Within HSE06 hybrid DFT, VSb2 (I4/mcm, tetragonal) (-1% equibiaxial strain in (110)) (remark: without LO-TO splitting) is found to have an ω_max(Γ) of 277 cm^-1. GaAl3P3Sb (R3m) was studied in GFN1-xTB (tight binding), where its bulk elastic modulus equals 71 GPa. Within DSH+SOC, AlSnO3 (P-31m, trigonal) (at the lattice parameters of AlGeO3) is found to have a calculated band gap of 5.7 eV. Al5P2As2Sb (Imm2, orthorhombic) was studied in AM05 (remark: doubtful: it includes the strain energy of another functional's geometry), where its E_f equals -0.4 eV per atom. Ta2V2WCr (P4mm, tetragonal) was studied in PET-OMat-S (machine-learned potential), where its single-crystal elastic constant C44 equals 20.31 GPa, its Voigt-Reuss-Hill Poisson ratio ν_VRH equals 0.412, its polycrystalline longitudinal sound velocity equals 4.453 km s⁻¹, its v_t (polycrystal) equals 1.720 km s⁻¹ and its Debye temperature from elastic constants equals 234.4 K. Within r2SCAN meta-GGA, HfTiAl6 (P4/mmm, tetragonal) is found to have an electrical resistivity at 300 K of 10 micro-ohm cm. Within mBEEF, SrCaZn (P4/nmm) is found to have a calculated band gap of 0.0 eV. Within DFT (PBEsol), Cs3RbAu2Bi2 (Pm, monoclinic) is found to have a v_t (polycrystal) of 0.846 km s⁻¹ and a Debye temperature from elastic constants of 81.78 K.